Relaxed structures from a DFT study of the gas-phase ligand exchange Nb(CH3O)5 + AlCl3 → Nb(CH3O)4Cl + Al(CH3O)Cl2

They can include metastable forms and fragments. Learned potentials proposed many of the starting structures.

The products' complex (1 Al, 5 C, 3 Cl, 15 H, 1 Nb and 5 O atoms, singlet), relaxed in ωB97X-D3(BJ):
30
pbc="F F F"
Nb 0.232 -0.07 -0.564
C 0.447 2.514 1.305
H -0.117 3.14 2.014
H 0.734 3.124 0.437
H 1.347 2.121 1.802
O -0.375 1.435 0.865
C -1.29 -2.265 1.194
H -2.134 -2.412 1.885
H -0.354 -2.561 1.692
H -1.448 -2.881 0.297
O -1.221 -0.893 0.81
C 1.287 -2.92 -1.312
H 1.954 -2.955 -2.188
H 1.889 -2.964 -0.39
H 0.6 -3.78 -1.352
O 0.547 -1.723 -1.338
C 2.879 1.467 -1.212
H 3.427 1.095 -2.093
H 2.907 2.568 -1.213
H 3.354 1.082 -0.295
O 1.543 1.028 -1.275
C -2.541 0.956 -1.596
H -2.6 1.918 -1.063
H -2.864 1.091 -2.64
H -3.205 0.235 -1.093
O -1.217 0.48 -1.58
Al -1.449 0.482 1.933
Cl 1.793 -0.677 1.184
Cl -3.433 1.205 1.922
Cl -0.691 0.159 3.865

An intermediate (1 Al, 5 C, 3 Cl, 15 H, 1 Nb and 5 O atoms, singlet), relaxed in ωB97X-D3(BJ):
30
pbc="F F F"
Nb 0.115 0.596 -0.292
C -2.554 1.981 0.791
H -2.845 2.98 0.428
H -3.416 1.3 0.715
H -2.257 2.05 1.849
O -1.485 1.505 0.014
C 0.664 -0.301 -3.124
H 1.449 -0.942 -2.688
H 1.139 0.509 -3.7
H 0.036 -0.899 -3.804
O -0.148 0.252 -2.109
C 2.567 2.376 0.108
H 3.17 1.452 0.09
H 2.606 2.815 1.119
H 2.984 3.1 -0.61
O 1.231 2.096 -0.236
C 2.176 -1.66 0.56
H 2.343 -1.421 1.623
H 1.521 -2.543 0.502
H 3.144 -1.893 0.087
O 1.585 -0.568 -0.097
C -2.057 -1.687 -0.381
H -2.516 -2.548 0.129
H -1.655 -2.011 -1.351
H -2.824 -0.916 -0.544
O -0.989 -1.164 0.415
Al -1.044 -1.207 2.196
Cl -3.013 -0.869 2.872
Cl 0.234 0.558 2.437
Cl -0.159 -2.94 3

The reactants' complex (1 Al, 5 C, 3 Cl, 15 H, 1 Nb and 5 O atoms, singlet), relaxed in ωB97X-D3(BJ):
30
pbc="F F F"
Nb 0.28 -0.035 0.739
C -1.112 2.624 -0.142
H -1.647 2.077 -0.934
H -1.849 3.127 0.503
H -0.455 3.384 -0.594
O -0.341 1.735 0.643
C 0.89 1.007 -2.108
H 1.532 1.536 -1.387
H 0.274 1.737 -2.649
H 1.523 0.478 -2.835
O 0.057 0.071 -1.409
C 0.293 0.981 3.681
H -0.087 1.957 3.33
H 1.239 1.131 4.225
H -0.444 0.527 4.363
O 0.509 0.136 2.578
C 2.801 -1.201 -0.632
H 3.389 -1.979 -0.121
H 2.138 -1.677 -1.373
H 3.49 -0.509 -1.141
O 2.043 -0.49 0.33
C -1.795 -2.451 1.072
H -1.789 -2.553 2.169
H -1.471 -3.387 0.596
H -2.8 -2.188 0.714
O -0.899 -1.422 0.7
Al -1.149 -0.926 -2.336
Cl -0.539 -2.956 -2.13
Cl -3.054 -0.456 -1.496
Cl -1.027 -0.279 -4.355
